First-principles data

Crystal; Symmetry; System; Functional; Remark; Result
hydroxylated monoclinic ZrO2 (-111) surface with a bridging OH density of 4.5 nm⁻²; -; "reaction Ru(dmbd)(CO)3 → RuC9H10O3* (in which its C bonds to the surface's O; Ru(dmbd)(CO)3 = tricarbonyl(2,3-dimethylbutadiene)ruthenium), supercell area of 1.33 nm²"; rev-vdW-DF2//r2SCAN+rVV10; not checked against measurements; ΔE, separated reactants → adsorbed products, annealed surface -0.44 eV
Ru; P63/mmc; strained along the (0001) plane normal, no lateral cell relaxation; r²SCAN; past the first instability in r2SCAN; "strain energy at 9% tensile strain 183.7 meV/atom; strain energy at 12% tensile strain 302.8 meV/atom; strain energy at 15% tensile strain 437.7 meV/atom; strain energy at 18% tensile strain 581.0 meV/atom; strain energy at 21% tensile strain 725.9 meV/atom; strain energy at 24% tensile strain 867.8 meV/atom"
anatase (TiO2); -; magnesium at an interstitial site (Mg_i); HSE06; "a lower state may be missing; a further charge may be stable; this method missed its lab check"; "maximum stable charge state 2 e; lowest stable defect charge state 0.00 e"
tetragonal (P4mm) PbZr0.5Ti0.5O3(001) sandwiched between NbO2-terminated SrNbO3(001) electrodes under short-circuit conditions; -; 17 cation planes thick, ending in PbO, ordered alloy, cubic perovskite SrNbO3 strained to fit the film, abrupt single-domain model; PBEsol on r2SCAN+rVV10 geometries; "the same calculation in HSE06 missed its lab check; sensitive to spin; carriers spilled into the film in r2SCAN+rVV10, so barriers and fields reflect a pinned band edge, not the interface"; "electron SBH at the interface on the tail side of the polarization vector 0.08 eV; Schottky barrier for electrons ΦBn (P toward the contact) -0.36 eV; hole Schottky barrier height with polarization pointing away from the interface 2.32 eV; hole barrier height for polarization directed toward the interface 2.76 eV"
ordered InAs0.25P0.75; P-43m; chlorine at an interstitial site (Cl_i), chemically ordered alloy; DD-RSH-CAM; "a lower state may be missing; this method missed its lab check"; "(1+/1-) transition level above the valence band 0.93 eV; (1+/1-) transition level below the conduction band 0.25 eV"
amorphous InGaZnO4 of low density (4.75 g/cm³); -; "O atom (bonded to 1 In and 2 Ga; 3.75 Å from the defect) at interstitial H (charge +1; as a hydroxyl; nearest metals Zn at 2.5 Å, In at 2.6 Å, Zn at 2.6 Å, In at 2.8 Å and In at 3.0 Å)"; r²SCAN; "such values missed their lab check; a learned potential made the glass"; "¹⁷O C_Q 4.37 MHz; asymmetry ηQ of the quadrupole coupling tensor 0.23"
diamond cubic Si; Fd-3m; N on Si's site next to Sn on Si's site, charge -1, Cs but nearly C3v symmetry, local vibrational mode: the 2nd highest of 2; r²SCAN; -; "harmonic wavenumber ν̃ 656 cm-1; harmonic vibrational frequency (64-site supercell, single k-point) 627 cm-1; harmonic vibrational frequency with the defect's ¹⁴N replaced by ¹⁵N 639 cm-1; harmonic wavenumber for ²⁸Si → ³⁰Si substitution at a site 1.84 Å from the N atom of the defect 654 cm-1"
gaseous Si(vinyl)F2; -; name: difluoro(vinyl)silicon; ωB97X-D3(BJ); -; "Hirshfeld charge on Si 0.44 e; Hirshfeld charge of the vinyl ligand -0.05 e; net charge on each F atom from Hirshfeld population analysis -0.20 e; Hirshfeld spin density on Si 0.73; Hirshfeld spin population on the ethenyl ligand 0.14; Hirshfeld spin density on each fluorine atom 0.06"